When As<sub>4</sub>BeCdSi<sub>2</sub> (space group I-4, no. 82) is calculated with r2SCANh, the calculated E<sub>g</sub> is 1.9 eV.
When a CoNiY(011) slab (space group Imma, no. 74) is calculated with r²SCAN, the WF is 2.9 eV.
When CrRh<sub>48</sub>W<sub>15</sub> (space group Fmm2, no. 42) is calculated with r²SCAN, the density is 14.34 g/cm³, the energy above the lowest-energy combination of other phases is 0 meV atom⁻¹, the cohesive energy of the solid is 6.27 eV atom⁻¹ and the N(E<sub>F</sub>) is 0.76 per eV per atom.
We ran r2SCANh on Zn16Ti7SnO32 (space group C2) and found that its volume per atom is 11 Å³ per atom.
We ran r²SCAN on InRh<sub>3</sub>Sc<sub>2</sub> (space group P-3m1, no. 164) and found that its volume per atom is 16 Å³ per atom.
We ran r²SCAN on the (10-17) surface of geikielite (MgO<sub>3</sub>Ti) (space group R-3, no. 148) and found that its surface energy is 1.2 J m-2.
We ran r²SCAN on Sr12Co10O27 (space group P1) (remark: with most of the surface rearranged) and found that its flatness of the minimum-surface-energy crystal shape is 1.07, its area fraction of the dominant facet family in the Wulff shape is 17 %, its mean specific surface energy of the Wulff polyhedron is 0.88 J m-2 and its formation energy of a 5 nm nanoparticle is -2.111 eV atom⁻¹.
We ran r²SCAN on B<sub>4</sub>MoSc (space group Immm, no. 71) and found that its K<sub>0</sub> is 256 GPa.
We ran r2SCAN+rVV10 on Cd<sub>2</sub>NiO<sub>6</sub>Te (space group P2<sub>1</sub>/c, no. 14) and found that its magnetic moment per atom is 0.0 μ_B/atom.
When a Ge<sub>2</sub>K<sub>6</sub>Pd(01-15) slab (space group R-3m, no. 166) is calculated with r²SCAN, the surface energy is 0.2 J m-2.
When Sr24Hf3GeO32 (space group Pm-3m) is calculated with r²SCAN, the magnetic moment per atom is 0.0 μ_B/atom.
We ran r²SCAN on the (10-1) surface of Hf5ZrN6 (space group C2/m) and found that its WF is 2.1 eV.